First-principles data

Formula; Space group; Method; Energy separation ΔE to the next valence band [eV]
TlAg2AsS4; I222, no. 23; r²SCAN; 0.90
Rb2PtHgH6 (rubidium platinum mercury hydride); P-3m1, no. 164; r2SCAN+rVV10; 0.62